First-principles data

PET-MAD-S 1.6 (machine-learned potential) gives a (110)-oriented TiNbRu2 surface [Fm-3m, cubic] (4.4 Å thick) a surface energy of 2.3 J/m².

DFT (PBEsol) predicts that a (11-20) slab of lanthanum yttriate (LaYO3) [P3m1, trigonal] (3.8 Å thick) has a surface energy of 1.0 J/m².

DFT (PBEsol) predicts that a (10-10) slab of molybdenum mononitride (MoN) [P6_3/mmc, hexagonal] (4.9 Å thick) has a surface energy of 2.2 J/m².

revPBE predicts that a (11-20)-oriented ordered AlP0.5As0.25Sb0.25 surface [R3m, rhombohedral] (8.1 Å thick) (remark: doubtful: it includes the strain energy of another functional's geometry) has a surface energy of 0.6 J/m².

rSCAN gives a (110)-oriented HfTaNbC3 surface [I4mm, tetragonal] (6.8 Å thick) (remark: doubtful: it includes the strain energy of another functional's geometry) a surface energy of 1.6 J/m².

PBEsol+D3 predicts that a (11-20)-oriented wurtzite indium(III) nitride surface [P6_3mc, hexagonal] (10.7 Å thick) (remark: doubtful: it includes the strain energy of another functional's geometry) has a surface energy of 1.6 J/m².

PET-OMat-S (machine-learned potential) gives the (001) surface of ZrSi2 [Cmcm] (9.2 Å film) a surface energy of 1.5 J/m².

PET-OMat-S (machine-learned potential) gives a (110)-oriented Ti3Mo4 surface [C2/m, monoclinic] (4.2 Å thick) a surface energy of 2.4 J/m².

PBE+D3 gives a (100)-oriented InGaAlSb3 surface [Imm2, orthorhombic] (4.4 Å thick) (remark: doubtful: it includes the strain energy of another functional's geometry) a surface energy of 0.5 J/m².

MACE-MPA-0 (machine-learned potential) predicts that a (001)-oriented Ni2AuSn surface [Cmcm, orthorhombic] (8.6 Å thick) has a surface energy of 1.0 J/m².

DFT (PBEsol) predicts that the (110) surface of Ba2S3 [I41md] (8.6 Å film) (remark: doubtful: it includes the strain energy of another functional's geometry) has a surface energy of 0.4 J/m².

PET-MAD-S 1.6 (machine-learned potential) predicts that a (11-20)-oriented La2SSe2 surface [P-6m2, hexagonal] (4.6 Å thick) has a surface energy of 0.5 J/m².

EAM (force field) gives the (11-20) surface of TiCuAl [P3m1] (6.9 Å film) a surface energy of 1.4 J/m².

r2SCAN meta-GGA gives a (111) slab of diruthenium phosphide (Ru2P) [Fm-3m, cubic] (9.5 Å thick) a surface energy of 1.9 J/m².

PET-OMat-S (machine-learned potential) predicts that a (010)-oriented orthorhombic nickel monogermanide surface [Pnma, orthorhombic] (8.6 Å thick) has a surface energy of 1.4 J/m².

PET-OMAD-S (machine-learned potential) predicts that a (010)-oriented Ga3PAsSb surface [Cm, monoclinic] (8.1 Å thick) has a surface energy of 0.6 J/m².

DFT (PBE) gives a (110) slab of orthorhombic tridymite (silicon dioxide) [C222_1, orthorhombic] (4.4 Å thick) (remark: doubtful: it includes the strain energy of another functional's geometry) a surface energy of 0.6 J/m². When SiO2 (amorphous) is measured, the mean surface energy is 0.26 J/m² (296 K, total surface energy, anhydrous, heat of solution).

DFT (PBEsol) predicts that the (11-20) surface of HfZrTi2N4 [R-3m] (6.3 Å film) (remark: doubtful: it includes the strain energy of another functional's geometry) has a surface energy of 3.0 J/m².

DFT (PBE) predicts that the (010) surface of orthorhombic Cu2GeSe3 [Imm2] (11.9 Å film) has a surface energy of 0.2 J/m².

DFT (PBE) gives a (11-20)-oriented W6Mo surface [R-3, rhombohedral] (11.9 Å thick) a surface energy of 3.6 J/m².

DFT (PBE) gives a (10-10)-oriented wurtzite boron nitride surface (15.5 Å thick) a surface energy of 1.9 J/m².

vdW-DF-cx predicts that the (100) surface of AgSi4 [Fmmm] (4.9 Å film) (remark: doubtful: it includes the strain energy of another functional's geometry) has a surface energy of 0.6 J/m².

DFT (PBE) gives a (110)-oriented L21 NbRu2Al surface (8.7 Å thick) a surface energy of 2.5 J/m².

DFT (PBEsol) gives a (11-20)-oriented ordered AlP0.5As0.5 surface [P3m1, trigonal] (11.8 Å thick) a surface energy of 0.8 J/m².

RPBE gives a (11-20)-oriented ordered In0.5Al0.5P0.5Sb0.5 surface [R3m, rhombohedral] (4.2 Å thick) (remark: doubtful: it includes the strain energy of another functional's geometry) a surface energy of 0.2 J/m².

MACE-MPA-0 (machine-learned potential) predicts that the (110) surface of Mn3Zn2Al [P4/mmm] (3.9 Å film) has a surface energy of 1.6 J/m².

optB86b-vdW gives the (10-11) surface of rhombohedral Bi [R-3m] (15.1 Å film) (remark: doubtful: it includes the strain energy of another functional's geometry) a surface energy of 0.5 J/m². As measured, Bi (phase not stated) has a mean surface energy of 0.5 J/m² (513 K).

MACE-MPA-0+D3(BJ) (machine-learned potential) gives the (100) surface of Mg2Zn3O5 [C2/m] (6.8 Å film) a surface energy of 1.3 J/m².

DFT (PBEsol) gives a (100)-oriented MgCdZnO3 surface [Imm2, orthorhombic] (8.3 Å thick) a surface energy of 1.1 J/m².

DFT (PBE) gives a (001)-oriented MnP-type nickel monosilicide surface (13.8 Å thick) (remark: doubtful: it includes the strain energy of another functional's geometry) a surface energy of 1.9 J/m².

MACE-MPA-0 (machine-learned potential) predicts that a (100)-oriented MnFe5 surface [P2/m, monoclinic] (4.8 Å thick) has a surface energy of 2.7 J/m².

SevenNet-l3i5 (machine-learned potential) predicts that a (100)-oriented Sc3In2GaN6 surface [C2/m, monoclinic] (14.5 Å thick) has a surface energy of 1.5 J/m².